Computed values

Calculations on the aqueous oxidation of the Si-Si bond of SiH-Si at a corner of a ten-atom cage cut from silicon and capped with H, as on a (111) face (a cluster model of silicon) by H2SO5 (3 further explicit waters, etchant at 1 mol/L, its parts already together, one-step oxidation) with PBE0-D3(BJ)/SMD//B3LYP-D4 (remark: this method missed its lab check) yield a ΔGRC relative to isolated reactants (T = 25 °C) of 28.0 kJ/mol, a Gibbs energy barrier ΔG‡ from separated reactants, Si-Si and O-O rupture with 2 Si-O bonds formed and 2 H transfers, 25 °C of 124.9 kJ/mol and a free energy of the product complex with respect to the isolated reactants at 25 °C of -417.0 kJ/mol.
Calculations on the aqueous cleavage of the Si-O bond of Si(CH3)(OH)2-OH (a cluster model of a low-k organosilicate) by acid hydrolysis with H3O⁺ (3 further explicit waters, etchant at 1 mol/L, associative path) with r2SCAN-D4/SMD//B3LYP-D4 (remark: this method missed its lab check; probably too high, as the hydronium must stay beside the bond) yield a ΔGRC relative to isolated reactants (T = 25 °C) of 17.2 kJ/mol, a Gibbs free energy change for forming the intermediate adduct from the separated reactants at 25 °C of 75.1 kJ/mol and a free energy of the product complex with respect to the isolated reactants at 25 °C of 20.9 kJ/mol.
With DLPNO-CCSD(T)/CBS//B3LYP-D4 plus ωB97M-V/SMD solvation, we obtain for the silicon nitride wet-etch step in which aqueous F⁻ with NH4⁺ breaks the Si-N bond of the model cluster Si(NH2)2(OH)-NH2 (3 further explicit waters, etchant at 1 mol/L, its parts already together, associative path) (remark: this method missed its lab check) a ΔGRC relative to isolated reactants (T = 25 °C) of 13.9 kJ/mol, a ΔG_TS1 relative to the sum of the isolated reactants (Si–F bond making, T = 25 °C) of 33.8 kJ/mol, a Gibbs free energy change for forming the intermediate adduct from the separated reactants at 25 °C of -22.5 kJ/mol, a ΔG_TS2 relative to the free reactants (Si-N breaking, T = 25 °C) of -0.6 kJ/mol and a free energy of the product complex with respect to the isolated reactants at 25 °C of -61.1 kJ/mol.
With r2SCAN-D4/SMD//B3LYP-D4, we obtain for the aqueous reaction Si(NHSiH3)2F-NHSiH3 + H3PO4 + H3O⁺ (Si–N cleavage, silicon nitride cluster model) (3 further explicit waters, etchant at 1 mol/L, its parts already together, associative path) (remark: this method missed its lab check) a ΔGRC relative to isolated reactants (T = 25 °C) of 22.7 kJ/mol, a ΔG_TS1 relative to the sum of the isolated reactants (Si–O bond making, T = 25 °C) of 32.4 kJ/mol, a Gibbs free energy change for forming the intermediate adduct from the separated reactants at 25 °C of -0.6 kJ/mol, a ΔG_TS2 relative to the free reactants (Si-N breaking, T = 25 °C) of 8.2 kJ/mol and a free energy of the product complex with respect to the isolated reactants at 25 °C of -40.3 kJ/mol.
Calculations on the Si(C6H5)(OH)2-OSiH3 cluster (modelling a low-k film or a silane monolayer) undergoing H3O⁺-assisted hydrolysis of its Si-O bond in water (3 further explicit waters, etchant at 1 mol/L, associative path) with PBE0-D3(BJ)/SMD//B3LYP-D4 (remark: this method missed its lab check; probably too high, as the hydronium must stay beside the bond) yield a ΔGRC relative to isolated reactants (T = 25 °C) of 23.4 kJ/mol, a free energy of TS1 (Si–O formation with H transfer) relative to the isolated reactants at 25 °C of 80.4 kJ/mol, a Gibbs free energy change for forming the intermediate adduct from the separated reactants at 25 °C of 78.2 kJ/mol, a free-energy change from the separated reactants to the second transition state (Si–O bond scission accompanied by hydrogen transfer) at 25 °C of 76.3 kJ/mol and a free energy of the product complex with respect to the isolated reactants at 25 °C of 43.6 kJ/mol.
With PBE0-D3(BJ)/SMD//B3LYP-D4, we obtain for the cleavage of the Ge–O bond by aqueous HF2⁻ in the Ge(OGeH3)(OH)2-OGeH3 cluster model of GeO2 (3 further explicit waters, etchant at 1 mol/L, associative path) (remark: this method missed its lab check) a ΔGRC relative to isolated reactants (T = 25 °C) of 13.4 kJ/mol, a ΔG_TS1 relative to the sum of the isolated reactants (Ge–F bond making, T = 25 °C) of 36.3 kJ/mol, a Gibbs free energy at 25 °C of adduct intermediate Int1 referenced to the infinitely separated reactants of 17.1 kJ/mol, a ΔG of TS2 vs. separated reactants (H transfer, 25 °C) of 28.1 kJ/mol, a free energy of intermediate 2 (an adduct) with respect to the isolated reactants at 25 °C of 21.7 kJ/mol and a ΔG‡ for Ge-O bond cleavage via TS3 measured from the separated reactants at 25 °C of 33.6 kJ/mol.
With r2SCAN-D4/SMD//B3LYP-D4, we obtain for the aqueous oxidation of the Si-Si bond of Si(SiH3)2F-SiH3 (a cluster model of silicon) by ClO⁻ (3 further explicit waters, etchant at 1 mol/L, multistep oxidation) (remark: this method missed its lab check) a ΔGRC relative to isolated reactants (T = 25 °C) of 33.0 kJ/mol, a Gibbs free energy change for forming the intermediate adduct from the separated reactants at 25 °C of 4.4 kJ/mol, a Gibbs energy of the second transition state relative to the separated reactants (Si-O forms, Si-Si breaks and O-Cl breaks, 25 °C) of 5.5 kJ/mol and a free energy of the product complex with respect to the isolated reactants at 25 °C of -469.7 kJ/mol.
With PBE0-D3(BJ)/SMD//B3LYP-D4, we obtain for Si–Si bond rupture in aqueous medium with OH⁻ as the etching species (silicon represented by the cluster Si(OH)3–SiH2SiH3) (3 further explicit waters, etchant at 1 mol/L, associative path) (remark: this method missed its lab check) a ΔGRC relative to isolated reactants (T = 25 °C) of -20.4 kJ/mol, a ΔG_TS1 relative to the sum of the isolated reactants (Si–O bond making, T = 25 °C) of 35.0 kJ/mol, a Gibbs free energy at 25 °C of adduct intermediate Int1 referenced to the infinitely separated reactants of 10.4 kJ/mol, a Gibbs energy change from the separated reactants to transition state 2 (Si–Si bond scission) at 25 °C of 17.1 kJ/mol, a Gibbs energy of the 2nd intermediate with respect to the infinitely separated reactants at 25 °C (bond ruptured, new group attached to the centre) of -27.9 kJ/mol and a ΔG‡ for H transfer via TS3 measured from the separated reactants at 25 °C of -20.3 kJ/mol.
Calculations on Si-Si bond cleavage in Si(OH)3-SiF3 (a cluster model of silicon) by F⁻ in aqueous solution (3 further explicit waters, etchant at 1 mol/L, associative path) with r2SCAN-D4/SMD//B3LYP-D4 (remark: this method missed its lab check) yield a ΔGRC relative to isolated reactants (T = 25 °C) of -5.3 kJ/mol, a ΔG_TS1 relative to the sum of the isolated reactants (Si–F bond making, T = 25 °C) of 20.1 kJ/mol, a Gibbs free energy at 25 °C of adduct intermediate Int1 referenced to the infinitely separated reactants of -9.8 kJ/mol, a Gibbs energy change from the separated reactants to transition state 2 (Si–Si bond scission) at 25 °C of 11.9 kJ/mol, a Gibbs energy of the 2nd intermediate with respect to the infinitely separated reactants at 25 °C (bond ruptured, new group attached to the centre) of -19.9 kJ/mol and a relative Gibbs energy of TS3 at 25 °C (Si-O bond formation and H transfer, separated reactants = 0) of -27.2 kJ/mol.
Calculations on the Si–N bond-breaking reaction between HF2⁻ and a cluster mimicking silicon nitride (Si(OH)3-NHSiH3) under aqueous conditions (no further explicit waters, etchant at 1 mol/L, associative path) with ωB97M-V/C-PCM//B3LYP-D4 (remark: this method missed its lab check; with so few waters the separated reactants lie too high, so the etchant seems too reactive) yield a ΔGRC relative to isolated reactants (T = 25 °C) of -4.4 kJ/mol, a ΔG_TS1 relative to the sum of the isolated reactants (Si–F bond making, T = 25 °C) of 27.1 kJ/mol, a Gibbs free energy at 25 °C of adduct intermediate Int1 referenced to the infinitely separated reactants of 9.1 kJ/mol, a ΔG of TS2 vs. separated reactants (H transfer, 25 °C) of 44.2 kJ/mol, a free energy of intermediate 2 (an adduct) with respect to the isolated reactants at 25 °C of 8.5 kJ/mol and a ΔG‡ for Si-N bond cleavage via TS3 measured from the separated reactants at 25 °C of 8.9 kJ/mol.
Calculations on the cleavage of the Si–Ge bond by aqueous OH⁻ in the SiH2(GeH3)-GeH3 cluster model of SiGe (4 further explicit waters, etchant at 1 mol/L, associative path) with ωB97M-V/SMD//B3LYP-D4 (remark: this method missed its lab check) yield a ΔGRC relative to isolated reactants (T = 25 °C) of 29.3 kJ/mol, a ΔG_TS1 relative to the sum of the isolated reactants (Si–O bond making, T = 25 °C) of 51.0 kJ/mol, a Gibbs free energy at 25 °C of adduct intermediate Int1 referenced to the infinitely separated reactants of 25.2 kJ/mol, a Gibbs energy of the 2nd intermediate with respect to the infinitely separated reactants at 25 °C (bond ruptured, new group attached to the centre) of 12.8 kJ/mol, a ΔG‡ for H transfer via TS3 measured from the separated reactants at 25 °C of 24.8 kJ/mol and a free energy of the product complex with respect to the isolated reactants at 25 °C of -61.8 kJ/mol.
With PBE0-D3(BJ)/SMD//B3LYP-D4, we obtain for the Ti–N bond-breaking reaction of Ti(OH)3-NHTi(OH)3 (a cluster representing an oxidized titanium nitride surface) with Cl⁻ in water (3 further explicit waters, etchant at 1 mol/L, a path on which the metal first binds the new group) (remark: this method missed its lab check; includes the metal's uptake of water; the metal may hold too few waters; forms with a further bridge, which can be much lower, were left out) a ΔGRC relative to isolated reactants (T = 25 °C) of -10.0 kJ/mol, a ΔG_TS1 relative to the sum of the isolated reactants (Ti–Cl bond making, T = 25 °C) of -2.5 kJ/mol, a Gibbs energy with respect to the infinitely separated reactants of the intermediate with the bond intact and a new group other than water coordinated to the metal at 25 °C of -18.0 kJ/mol, a ΔG_TS2 relative to the free reactants (Ti-N breaking, T = 25 °C) of 10.8 kJ/mol and a free energy of the product complex with respect to the isolated reactants at 25 °C of -59.8 kJ/mol.
Calculations on bond-breaking attack by aqueous F⁻, with NH4⁺ present, on the Si–C bond of the low-k SiOCH model cluster Si(OH)F2–CH3 (3 further explicit waters, etchant at 1 mol/L, its parts already together, associative path) with PBE0-D3(BJ)/SMD//B3LYP-D4 (remark: this method missed its lab check) yield a ΔGRC relative to isolated reactants (T = 25 °C) of 10.7 kJ/mol, a ΔG_TS1 relative to the sum of the isolated reactants (Si–F bond making, T = 25 °C) of 36.2 kJ/mol, a Gibbs free energy at 25 °C of adduct intermediate Int1 referenced to the infinitely separated reactants of 16.0 kJ/mol, a ΔG‡ of TS2 measured from the separated reactants at 25 °C (Si–O formation with 2 H transfers) of 133.1 kJ/mol, a free energy of intermediate 2 (an adduct) with respect to the isolated reactants at 25 °C of 121.2 kJ/mol and a relative free energy of TS3 (2 H transfers, 25 °C, isolated reactants = 0) of 132.6 kJ/mol.
With LC-ωPBE-D3(BJ)/SMD//B3LYP-D4, we obtain for Si–O bond cleavage in Si(OH)3-OH by F⁻ in aqueous solution (6 further explicit waters, etchant at 1 mol/L, associative path) (remark: this method missed its lab check) a ΔGRC relative to isolated reactants (T = 25 °C) of 6.7 kJ/mol, a ΔG_TS1 relative to the sum of the isolated reactants (Si–F bond making, T = 25 °C) of 39.5 kJ/mol, a Gibbs free energy change for forming the intermediate adduct from the separated reactants at 25 °C of 27.6 kJ/mol, a ΔG‡ of TS2 (Si–O scission with 2 H transfers, 25 °C) measured from the separated reactants of 69.9 kJ/mol and a free energy of the product complex with respect to the isolated reactants at 25 °C of 15.5 kJ/mol.
Calculations on the reaction in which OH⁻, accompanied by N(CH3)4⁺, splits the Si–N bond of the silicon nitride model fragment Si(NH2)2(OH)-N(SiH3)2 in an aqueous medium (3 further explicit waters, etchant at 1 mol/L, its parts already together, associative path) with r2SCAN-D4/SMD//B3LYP-D4 (remark: this method missed its lab check) yield a ΔGRC relative to isolated reactants (T = 25 °C) of -12.1 kJ/mol, a free energy of TS1 (Si–O formation with H transfer) relative to the isolated reactants at 25 °C of 49.6 kJ/mol, a Gibbs free energy change for forming the intermediate adduct from the separated reactants at 25 °C of 18.3 kJ/mol, a free-energy change from the separated reactants to the second transition state (Si–N bond scission accompanied by hydrogen transfer) at 25 °C of 48.1 kJ/mol and a free energy of the product complex with respect to the isolated reactants at 25 °C of -32.9 kJ/mol.
With ωB97M-V/C-PCM//B3LYP-D4, we obtain for the aqueous cleavage of the Si-B bond of SiH2(OH)-BH3⁻ (a cluster model of boron-doped silicon) by water (helped by NH3) (3 further explicit waters, etchant at 1 mol/L, direct path with no adduct) (remark: this method missed its lab check) a ΔGRC relative to isolated reactants (T = 25 °C) of 22.1 kJ/mol, a Gibbs free energy of TS1 relative to the separated reactants (2 H transfers) at 25 °C of 146.9 kJ/mol, a relative Gibbs energy of the intermediate (bond unbroken, 25 °C, separated reactants = 0) of 52.9 kJ/mol, a Gibbs energy of the second transition state relative to the separated reactants (Si-O forms, Si-B breaks and 2 H transfers, 25 °C) of 60.6 kJ/mol and a free energy of the product complex with respect to the isolated reactants at 25 °C of -68.6 kJ/mol.
Calculations on Si–Si bond rupture in aqueous medium with HF2⁻ as the etching species (silicon represented by the cluster Si(SiH3)F2–SiH3) (no further explicit waters, etchant at 1 mol/L, associative path) with DLPNO-CCSD(T)/CBS//B3LYP-D4 plus ωB97M-V/SMD solvation (remark: this method missed its lab check; with so few waters the separated reactants lie too high, so the etchant seems too reactive) yield a ΔGRC relative to isolated reactants (T = 25 °C) of 24.0 kJ/mol, a Gibbs free energy change for forming the intermediate adduct from the separated reactants at 25 °C of -14.1 kJ/mol, a Gibbs free energy of TS2 (Si–Si cleavage and H transfer) relative to the separated reactants at 25 °C of 48.5 kJ/mol and a free energy of the product complex with respect to the isolated reactants at 25 °C of -159.5 kJ/mol.
With r2SCAN-D4/SMD//B3LYP-D4, we obtain for the aqueous cleavage of the Ga-N bond of Ga(OH)2(H2O)-NH2 (a cluster model of GaN) by acid hydrolysis with H3O⁺ (3 further explicit waters, etchant at 1 mol/L, hydrolysis) (remark: this method missed its lab check; includes the metal's uptake of water; the metal may hold too few waters) a ΔGRC relative to isolated reactants (T = 25 °C) of -15.8 kJ/mol.
Calculations on the oxidation of the Si–H bond in the silicon cluster model SiH(SiH3)2–H by aqueous H2O2 (4 further explicit waters, etchant at 1 mol/L, multistep oxidation) with r2SCAN-D4/SMD//B3LYP-D4 (remark: this method missed its lab check) yield a ΔGRC relative to isolated reactants (T = 25 °C) of 26.1 kJ/mol, a Gibbs free energy change for forming the intermediate adduct from the separated reactants at 25 °C of 95.4 kJ/mol, a Gibbs energy at 25 °C of the 2nd TS (forming bond H–O, breaking bonds Si–H and O–O) minus that of the separated reactants of 100.9 kJ/mol and a free energy of the product complex with respect to the isolated reactants at 25 °C of -383.0 kJ/mol.
With ωB97M-V/SMD//B3LYP-D4, we obtain for HF-mediated Ti–O bond scission in the TiO2 model cluster TiF3-OTi(OH)3 in water (3 further explicit waters, etchant at 1 mol/L, a path on which the metal first binds the new group) (remark: this method missed its lab check; includes the metal's uptake of water; the metal may hold too few waters; forms with a further bridge, which can be much lower, were left out) a ΔGRC relative to isolated reactants (T = 25 °C) of -37.3 kJ/mol, a free energy of TS1 (Ti–F formation with H transfer) relative to the isolated reactants at 25 °C of -6.9 kJ/mol, a Gibbs free energy at 25 °C of intermediate Int1 (after the metal binds a new ligand other than water, before bond cleavage) referenced to the infinitely separated reactants of -78.0 kJ/mol, a ΔG of TS2 vs. separated reactants (H transfer, 25 °C) of -30.4 kJ/mol, a Gibbs free energy of the second intermediate (bond intact, new non-water ligand on the metal) relative to the separated reactants at 25 °C of -56.3 kJ/mol and a ΔG‡ for Ti-O bond cleavage via TS3 measured from the separated reactants at 25 °C of -23.4 kJ/mol.
Calculations on the aqueous cleavage of the Si-O bond of SiH2(GeH3)-OH (a cluster model of SiGe) by HF with H3O⁺ (3 further explicit waters, etchant at 1 mol/L, its parts already together, associative path) with PBE0-D3(BJ)/SMD//B3LYP-D4 (remark: this method missed its lab check) yield a ΔGRC relative to isolated reactants (T = 25 °C) of 23.0 kJ/mol, a Gibbs energy change at 25 °C on going from the separated reactants to transition state 1 (Si-F formation accompanied by 3 H transfers) of 46.9 kJ/mol, a Gibbs free energy change for forming the intermediate adduct from the separated reactants at 25 °C of 11.0 kJ/mol and a free energy of the product complex with respect to the isolated reactants at 25 °C of 4.0 kJ/mol.
Calculations on the aqueous oxidation of the Si-Si bond of SiH2-Si on an edge of a ten-atom cage cut from silicon and capped with H, as on a (100) face (a cluster model of silicon) by H2SO5 (3 further explicit waters, etchant at 1 mol/L, its parts already together, one-step oxidation) with ωB97M-V/C-PCM//B3LYP-D4 (remark: this method missed its lab check) yield a ΔGRC relative to isolated reactants (T = 25 °C) of 38.8 kJ/mol, a Gibbs energy barrier ΔG‡ from separated reactants, Si-Si and O-O rupture with 2 Si-O bonds formed and 2 H transfers, 25 °C of 164.6 kJ/mol and a free energy of the product complex with respect to the isolated reactants at 25 °C of -442.3 kJ/mol.
With PBE0-D3(BJ)/SMD//B3LYP-D4, we obtain for the Si–H bond of SiH2(GeH3)–H, a SiGe cluster model, cleaved by OH⁻ with N(CH3)4⁺ in water (3 further explicit waters, etchant at 1 mol/L, its parts already together, associative path) (remark: this method missed its lab check) a ΔGRC relative to isolated reactants (T = 25 °C) of 23.4 kJ/mol, a ΔG_TS1 relative to the sum of the isolated reactants (Si–O bond making, T = 25 °C) of 46.7 kJ/mol, a Gibbs free energy at 25 °C of adduct intermediate Int1 referenced to the infinitely separated reactants of 22.0 kJ/mol, a ΔG_TS2 relative to the free reactants (Si-H breaking, T = 25 °C) of 70.2 kJ/mol, a Gibbs energy of the 2nd intermediate with respect to the infinitely separated reactants at 25 °C (bond ruptured, new group attached to the centre) of 44.1 kJ/mol and a free energy of the product complex with respect to the isolated reactants at 25 °C of -52.7 kJ/mol.
Calculations on the aqueous cleavage of the Si-O bond of Si(CH2OH)(OH)2-OSiH3 (a cluster model of a low-k film or a silane's monolayer) by F⁻ (3 further explicit waters, etchant at 1 mol/L, associative path) with ωB97M-V/SMD//B3LYP-D4 (remark: this method missed its lab check) yield a ΔGRC relative to isolated reactants (T = 25 °C) of 16.1 kJ/mol, a ΔG_TS1 relative to the sum of the isolated reactants (Si–F bond making, T = 25 °C) of 32.5 kJ/mol, a Gibbs free energy change for forming the intermediate adduct from the separated reactants at 25 °C of 19.4 kJ/mol, a ΔG_TS2 relative to the free reactants (Si-O breaking, T = 25 °C) of 54.7 kJ/mol and a free energy of the product complex with respect to the isolated reactants at 25 °C of 34.2 kJ/mol.